Computed values

With DFT (r2SCAN), we obtain for a Ga atom (bonded to 5 O; 3.60 Å from the defect) at an O vacancy (charge 0; the missing O was bonded to 3 In; nearest metals In at 1.9 Å, In at 2.1 Å, In at 2.4 Å, Ga at 3.3 Å and Ga at 3.6 Å) in amorphous InGaZnO4 of low density (4.75 g/cm³) (remark: such values missed their lab check; a learned potential made the glass) a quadrupole coupling C_Q of ⁷¹Ga of 8.4 MHz and a field-gradient asymmetry η of 0.84.